DFT results

With r²SCAN, we obtain for the (110) surface of AgCd2AlS4 (I-42m) a surface energy of 0.5 J/m².
With r²SCAN, we obtain for the (111) face of monoclinic SrCu<sub>3</sub>As<sub>2</sub> (C2/m) a surface energy of 0.7 J/m².
Calculations on the (331) surface of Na2Sr6Ir (Fm-3m) with r²SCAN (remark: perhaps lowered by a distortion) yield a surface energy of 0.3 J/m².
Calculations on the (31-1) surface of TaMoC (C2/m) with r²SCAN yield a surface energy of 2.4 J/m².
Calculations on the (101) face of tetragonal MgCdBe<sub>2</sub>Se<sub>4</sub> (I-42m) with r2SCAN+rVV10 yield a surface energy of 0.7 J/m².
With r²SCAN, we obtain for the (211) face of orthorhombic YRh<sub>4</sub>Ge<sub>2</sub> (Pnma) a surface energy of 1.8 J/m².
With r²SCAN, we obtain for the (111) face of triclinic Cu<sub>2</sub>ZnSnTe<sub>2</sub>Se<sub>2</sub> (P1) (remark: may be polar) a surface energy of 0.4 J/m².
With r2SCAN+D4, we obtain for the (041) surface of ScGeTe4 (Cmc21) a surface energy of 0.2 J/m².
With r²SCAN, we obtain for the (100) face of monoclinic Na<sub>2</sub>Y<sub>2</sub>O(BO<sub>3</sub>)<sub>2</sub> (P2<sub>1</sub>/c) a surface energy of 0.7 J/m².
With r²SCAN, we obtain for the (001) face of monoclinic Zr<sub>8</sub>O<sub>3</sub>N (P2/m) a surface energy of 1.9 J/m².
With r2SCAN+rVV10, we obtain for the (101) face of tetragonal KBaAg<sub>2</sub>Te<sub>4</sub> (I4mm) a surface energy of 0.5 J/m².
With r²SCAN, we obtain for the (001) face of tetragonal Nb<sub>3</sub>B<sub>2</sub> (P4/mbm) a surface energy of 3.5 J/m².
Calculations on the (21-30) face of hexagonal NdPO<sub>4</sub> with r²SCAN yield a surface energy of 0.8 J/m².
With r²SCAN, we obtain for the (001) face of orthorhombic FeCoSi (Pnma) a surface energy of 1.9 J/m².
Calculations on the (012) face of triclinic Sr<sub>5</sub>Ti<sub>5</sub>O<sub>13</sub> (P-1) with r²SCAN yield a surface energy of 1.1 J/m².
Calculations on the (11-20) face of rhombohedral ordered ZnTe<sub>0.75</sub>Se<sub>0.25</sub> (R3m) with r²SCAN yield a surface energy of 0.3 J/m².
With r²SCAN, we obtain for the (11-20) face of trigonal TaCo<sub>3</sub>Ga<sub>2</sub> (P-3m1) a surface energy of 2.2 J/m².
With r²SCAN, we obtain for the (01-12) face of rhombohedral NdCuO<sub>2</sub> (R-3m) a surface energy of 0.7 J/m².
With r²SCAN, we obtain for the (041) face of monoclinic BaLaF<sub>5</sub> (C2/c) a surface energy of 0.5 J/m².
With r2SCAN+rVV10, we obtain for the (001) face of tetragonal ordered Hf<sub>0.875</sub>Zr<sub>0.125</sub>O<sub>2</sub> (I-4m2) a surface energy of 1.7 J/m².
With r²SCAN, we obtain for the (011) surface of Au8SnS6 (Pna21) (remark: may be polar) a surface energy of 0.3 J/m².
With r²SCAN, we obtain for the (110) face of cubic ordered In<sub>0.75</sub>Al<sub>0.25</sub>As (P-43m) a surface energy of 0.6 J/m².
With r2SCAN+rVV10, we obtain for the (100) face of tetragonal Hf<sub>3</sub>GeO<sub>8</sub> (I-42m) a surface energy of 1.9 J/m².
Calculations on the (112) surface of TaMnPd6 (P4/mmm) with r²SCAN yield a surface energy of 1.7 J/m².